- Ir<sub>7</sub>Pt (Fm-3m, no. 225), dilute Cu solute: r²SCAN Cu solution enthalpy 0.08 eV, solution enthalpy ΔH<sub>sol</sub> of Cu at the solid solubility limit 0.74 eV, Cu-induced volume change per dopant atom -2.0 Å^3, ΔH<sub>sol</sub>(saturation) − ΔH<sub>sol</sub>(elemental reference) 0.66 eV
- spiroffite (Mn<sub>2</sub>O<sub>8</sub>Te<sub>3</sub>), (1 1 0) surface plane: r²SCAN+rVV10 surface energy 0.53 J m⁻²